{"compound": "Hf4NbN4", "space_group": "I4/m", "system": "(001) surface, 9.1 Å film", "method": "r2SCAN+rVV10", "theoretical E_g [eV]": 0.00}
{"compound": "2H-ScCuO2", "system": "substitutional Ca on the Sc site (Ca_Sc), 1 in every 8 substituted", "method": "r2SCAN0", "theoretical energy of the lowest unoccupied state relative to the highest occupied state [eV]": 0.000, "total magnetic moment per cell [μ_B]": 1, "maximum site-projected spin moment [μ_B]": 0.219}